We ran DFT-PBEsol on the (100) face of HfNiGe$_2$ in Pmn2$_1$ (3.9 Å slab) and found that its surface energy γ is 1.37 J/m^2.
We ran MACE-MPA-0 (machine-learned potential) on the (110) face of MnNiN$_2$ in I-42d (6.0 Å slab) and found that its surface energy γ is 0.74 J/m^2.
We ran DFT-PBEsol on the (100) surface of CaRuGa2 in Pnma (3.7 Å film) and found that its surface energy γ is 1.35 J/m^2.
When the (110) face of IrRhNi$_2$Al$_4$ in P4/mmm (6.2 Å slab) is calculated with DFT-HSE06 (remark: doubtful: it includes the strain energy of another functional's geometry), the surface energy γ is 1.87 J/m^2.
When the (11-20) face of Th$_2$N$_2$Se in P-3m1 (8.0 Å slab) is calculated with DFT-HSE06, the surface energy γ is 1.15 J/m^2.
When the (101) surface of V6Ga2C in I4/mmm (8.8 Å film) is calculated with DFT-HSE06 (remark: doubtful: it includes the strain energy of another functional's geometry), the surface energy γ is 2.43 J/m^2.
We ran DFT-PBEsol on the (110) face of TiAgZnIn in P4mm (8.4 Å slab) and found that its surface energy γ is 1.28 J/m^2.
We ran vdW-DF2 on the (110) face of Mg$_3$Sc$_4$Al in P4/mmm (4.9 Å slab) (remark: doubtful: it includes the strain energy of another functional's geometry) and found that its surface energy γ is 0.94 J/m^2.
We ran DFT-PBEsol on the (001) face of Zr$_2$CoGe in P2$_1$/m (6.9 Å slab) and found that its surface energy γ is 1.88 J/m^2.
We ran DFT-PBEsol on the (100) surface of Sc2Pd2Ga in Immm (6.4 Å film) and found that its surface energy γ is 1.64 J/m^2.
We ran DFT-PBEsol on the (100) face of Y$_5$SbBi$_4$ in I4/m (9.8 Å slab) and found that its surface energy γ is 0.83 J/m^2.
We ran DFT-r2SCAN on the (100) surface of Zr3TiN4 in I4/mmm (9.0 Å film) and found that its surface energy γ is 1.54 J/m^2.
When the (010) face of Mg$_2$ZnSi in Amm2 (5.8 Å slab) is calculated with BLYP (remark: doubtful: it includes the strain energy of another functional's geometry), the surface energy γ is 0.60 J/m^2.
We ran SevenNet-l3i5 (machine-learned potential) on the (001) face of AuAl$_8$ in I4/mmm (4.0 Å slab) and found that its surface energy γ is 0.77 J/m^2.
We ran DFT-r2SCAN on the (100) face of Fe$_4$CoPdNi$_2$ in I4mm (5.4 Å slab) and found that its surface energy γ is 2.30 J/m^2.
We ran DFT-HSE06 on the (110) face of Sr$_2$MgAu in P4/mmm (16.1 Å slab) (remark: doubtful: it includes the strain energy of another functional's geometry) and found that its surface energy γ is 0.46 J/m^2.